Formula & Case & Functional & Remark & Result \\
\hline
uncoated GaN(10-10) substrate & ordered monolayer of the carboxylic acid C9H18O2 (R-COOH → RCOO* + H*, R = octyl, H* on a surface anion) & BEEF-vdW on rev-vdW-DF2 geometries & this kind of calculation missed its lab check & packing density with the lowest energy per molecule (out of 2.43, 3.04 and 4.06) 3.04 molecules/nm² \\
uncoated AlN(10-10) substrate & ordered monolayer of the thiol C12H10S (R-SH → RS* + H*, R = biphenyl-4-yl, H* on a surface anion) & rev-vdW-DF2 & this kind of calculation missed its lab check & packing density with the lowest energy per molecule (out of 2.59, 3.24 and 4.32) 3.24 molecules/nm² \\